According to r²SCAN, CTiZr [#12] has an elastic constant (C44) of 115 GPa, an elastic constant (C55) of 55.2 GPa, an elastic constant (C66) of 39.6 GPa, an elastic constant (C15) of 12.1 GPa, an elastic constant (C25) of 26.3 GPa and an elastic constant (C35) of -40.5 GPa.
At the r²SCAN level, Ca8Pt2Sb [#12] shows an elastic constant (C46) of -2.8 GPa.
At the r²SCAN level, CaMgGa2Al2 [P-3m1] shows an elastic constant (C11) of 103 GPa, an elastic constant (C12) of 35.9 GPa, an elastic constant (C13) of 33.4 GPa, an elastic constant (C33) of 72.3 GPa, an elastic constant (C44) of 35.3 GPa and an elastic constant (C14) of -7.2 GPa.
At the r²SCAN level, Ga3MgSc5 [#193] shows an elastic constant (C11) of 146 GPa, an elastic constant (C12) of 60.5 GPa, an elastic constant (C13) of 29.3 GPa, an elastic constant (C33) of 147 GPa and an elastic constant (C44) of 56.4 GPa.
At the r²SCAN level, La3Pt2Ga3 [P-62m] (remark: elastically unstable) shows an elastic constant (C11) of 58.5 GPa, an elastic constant (C12) of 118 GPa, an elastic constant (C13) of 71.8 GPa, an elastic constant (C33) of 106 GPa and an elastic constant (C44) of 42.8 GPa.
According to r²SCAN, TiTaZn4 [F-43m] has an elastic constant (C11) of 261 GPa, an elastic constant (C12) of 82.2 GPa and an elastic constant (C44) of 75.2 GPa.
According to r²SCAN, AlBaCa2 [#99] has an elastic constant (C11) of 32.1 GPa, an elastic constant (C12) of 12.8 GPa, an elastic constant (C13) of 16.5 GPa, an elastic constant (C33) of 23.8 GPa, an elastic constant (C44) of 16.5 GPa and an elastic constant (C66) of 19.6 GPa.
According to r²SCAN, Sr2Pt [Pnnm] has an elastic constant (C11) of 43.4 GPa, an elastic constant (C12) of 20.5 GPa, an elastic constant (C13) of 18.3 GPa, an elastic constant (C22) of 42.0 GPa, an elastic constant (C23) of 21.8 GPa and an elastic constant (C33) of 44.5 GPa.
At the r2SCAN+rVV10 level, BH6KN2 [#4] shows an elastic constant (C11) of 42.5 GPa, an elastic constant (C12) of 13.7 GPa, an elastic constant (C13) of 10.8 GPa, an elastic constant (C22) of 37.2 GPa, an elastic constant (C23) of 16.6 GPa and an elastic constant (C33) of 18.1 GPa.
At the r²SCAN level, Ni5PdS8 [#216] shows an elastic constant (C11) of 161 GPa, an elastic constant (C12) of 83.2 GPa and an elastic constant (C44) of 44.1 GPa.
According to r²SCAN, Ba2Mg3AlGe4 [P-4m2] has an elastic constant (C11) of 85.3 GPa, an elastic constant (C12) of 33.9 GPa, an elastic constant (C13) of 29.5 GPa, an elastic constant (C33) of 93.1 GPa, an elastic constant (C44) of 35.4 GPa and an elastic constant (C66) of 29.6 GPa.
At the r2SCAN+rVV10 level, MnSe4SrY [#11] shows an elastic constant (C46) of -6.7 GPa.
According to r2SCAN+U, Na3LiMn2O6 [C2/m] has an elastic constant (C44) of 69.3 GPa, an elastic constant (C55) of 70.5 GPa, an elastic constant (C66) of 99.4 GPa, an elastic constant (C15) of -8.7 GPa, an elastic constant (C25) of 13.0 GPa and an elastic constant (C35) of 3.0 GPa.
At the r2SCAN+rVV10 level, Cs3PaTe4 [#65] shows an elastic constant (C44) of 8.5 GPa, an elastic constant (C55) of 17.5 GPa and an elastic constant (C66) of 10.3 GPa.
At the r²SCAN level, AgMgZn [#74] shows an elastic constant (C44) of 52.8 GPa, an elastic constant (C55) of 51.3 GPa and an elastic constant (C66) of 38.6 GPa.
According to r²SCAN, Y10In3Sn3 [P-62m] has an elastic constant (C11) of 138 GPa, an elastic constant (C12) of 34.0 GPa, an elastic constant (C13) of 29.3 GPa, an elastic constant (C33) of 96.2 GPa and an elastic constant (C44) of 39.5 GPa.